Crystal, Symmetry, Method, Formation energy [eV per atom]
CrSnTe3, R-3, r2SCAN+rVV10, -0.3